DFT results

When a surface Mo atom (bonded to 10 Mo, and to N of the adsorbate; level with the adsorbate-free surface's top heavy atom; one of 2 alike) beside intact adsorbed NO on bare Mo(110) (coverage 0.89 per nm²) is calculated with r²SCAN ΔSCF on r²SCAN+rVV10 geometries, the EB(Mo 3d5/2) (EF = 0, calibrated to one experimental line) is 227.78 eV, the Mo 3d5/2 binding energy shift relative to the substrate peak is -0.12 eV, the Mo 3d5/2 initial-state shift vs. the substrate line is -0.03 eV and the final-state contribution to the Mo 3d5/2 core-level shift relative to the substrate peak is -0.09 eV.